DFT-PBEsol predicts that ErCoAg (Imma) (on the lattice of ErCoZn) has a nearest-neighbor distance averaged over all atoms of 2.634 angstrom and a ⟨d⟩ from the Ag site to its 6 NNs of 2.557 angstrom. DFT-PBEsol predicts that α-NaFeO2-type SrHfN2 (R-3m) (remark: without LO-TO splitting) has an ω_max(Γ) of 601 cm⁻¹. PET-OMAD-S (machine-learned potential) gives V3Zn6Al2Ga (C2/m) (8 GPa) a mean atomic volume of 12.8 Å³ per atom. MS0 gives HgGa4P4Se (R3m) (remark: doubtful: the differences between the cells may be largely numerical noise or rounding) a computed band-gap energy of 1.16 eV. r²SCAN+D3(BJ)-ATM predicts that Sn2SiS3Se3 (P3m1) has a mean atomic volume of 23.3 Å³ per atom. PBEsol+SOC gives cubic antiperovskite Ni3CuN a density of states N(E) averaged over approximately E_F ± 0.2 eV of 0.990 states/eV per atom. SevenNet-0 (machine-learned potential) predicts that MgAs2O6 (P-31m) has a mean atomic volume of 10.4 Å³ per atom. DFT-r2SCAN predicts that Ca2Zn3CdSe2Te4 (C2) has a formation energy from the elements of -0.97 eV per atom. rigid-ion Morse (force field) gives cubic CaZrO3 (Pm-3m) a lowest optical-branch frequency at the BZ center (negative for an imaginary mode) of -92.63 cm⁻¹. DFT-r2SCAN gives Y2RuAgC (P4/mmm) a lattice parameter a of 4.986 angstrom, a unit-cell parameter c of 3.876 angstrom, a crystallographic density D_x of 6.871 g/cm3 and a nearest-neighbor distance averaged over all atoms of 2.404 angstrom. DFT-PBEsol predicts that Ba2MgTe2F2 (P-4m2) has an elastic stiffness coefficient c33 of 50.69 GPa, an elastic stiffness coefficient c44 of 25.69 GPa, a Poisson's ratio (Voigt–Reuss–Hill average) of 0.286, a longitudinal sound velocity v_l (polycrystalline) of 3.695 km s⁻¹, a polycrystalline transverse sound velocity of 2.022 km s⁻¹ and a Debye temperature from elastic constants of 222.6 K. HISS gives CdZn4SeTe4 (R3m) a computed band-gap energy of 1.61 eV. DFT-HSE06 gives ScNiSn (P6_3mc) (remark: doubtful: it includes the strain energy of another functional's geometry) a formation energy from the elements of -0.67 eV per atom. DFT-r2SCAN gives Sr2AlNbO6 (Fm-3m) (under biaxial strain of -1% in the (110) plane) a mean atomic volume of 11.6 Å³ per atom. DFT-HSE06 predicts that Mg5ZnO6 (P-4m2) (3 GPa) has a computed band-gap energy of 3.97 eV. DFT-PBEsol predicts that Zr3MoIr2 (Cmmm) (using the Ti3MoIr2 cell parameters) (remark: without LO-TO splitting) has an ω_max(Γ) of 307 cm⁻¹. DFT-HSE06 gives ordered YSc0.5In0.5N2 (Cmmm) (-3% uniaxial deformation along [010]) a computed minimum direct band gap of 1.794 eV, an E_strained − E_unstrained of 10.42 meV/atom and a uniaxial stress (tension positive) of -8.554 GPa. DFT-PBEsol gives Ba2ZrSnN4 (I-4) a total (electronic + ionic) dielectric constant of 18.1. MS2 gives Ti3Ir2In3 (P-62m) a density of states N(E) averaged over approximately E_F ± 0.2 eV of 0.350 states/eV per atom. DFT-r2SCAN gives ZrTaFe2 (P4/mmm) a magnetic moment of 0.34 Bohr magnetons per atom. DFT-r2SCAN gives ordered Al0.8Ga0.2As (Imm2) a formation energy from the elements of -0.60 eV per atom. DFT-PBEsol gives SrAl2O4 (Pnma) a polycrystalline transverse sound velocity of 4.756 km s⁻¹ and a Debye temperature from elastic constants of 726.7 K. DFT-PBEsol gives Lu2NS (R3m) (using the Sc2NS cell parameters) a basal-plane ρ_e-ph at room temperature of 15.03 micro-ohm cm, a phonon contribution to the c-axis resistivity at room temperature of 74.28 micro-ohm cm, an electron-phonon coupling parameter of 0.295 and an electron mean free path (EMFP) at room temperature of 7.958 nm. DFT-HSE06 predicts that Mg4Zn4Se3S5 (P1) has a bulk modulus of 62 GPa. DFT-PBEsol gives ordered AlP0.5As0.5 (P-4m2) (4 GPa) (remark: without LO-TO splitting) an ω_max(Γ) of 441 cm⁻¹. TM predicts that ordered ZrS1.5Te0.5 (P3m1) (under biaxial strain of +1% in the (0001) plane) has a density of states N(E) averaged over approximately E_F ± 0.2 eV of 0.242 states/eV per atom. DFT-PBEsol predicts that Ga2AlPAs2 (Cm) (remark: without LO-TO splitting) has an ω_max(Γ) of 415 cm⁻¹. DFT-HSE06 predicts that Mg3Nb2O8 (C2/m) (-1.5% uniaxial strain along [001]) (remark: without LO-TO splitting) has an ω_max(Γ) of 876 cm⁻¹. DFT-PBEsol gives Sr3BiBr3 (Pm-3m) a total (electronic + ionic) dielectric constant of 12.0. TM gives Ag3BiSe4 (I-42m) a formation energy from the elements of 0.06 eV per atom. DFT-HSE06 predicts that NaIn2ClBr2 (I4/mmm) (remark: without LO-TO splitting) has an ω_max(Γ) of 220 cm⁻¹. DFT-HSE06 predicts that Ti2AgZn (I4/mmm) has a density of states N(E) averaged over approximately E_F ± 0.2 eV of 0.891 states/eV per atom and a Fermi-surface average of v_F of 4.395 10⁵ m/s.